DFT results

According to hybrid DFT (HSE06), ordered Sn₀.₂₅Ge₀.₇₅Se₀.₇₅Te₀.₂₅ (Pm, #6) (-1.6% biaxial strain in the (001) plane) has a calculated smallest direct gap of 0.995 eV.